- Ga3Te2Se (space group Cm), sheet, 2 layers: PBE+D3(BJ) (remark: doubtful) VBM depth below vacuum 4.89 eV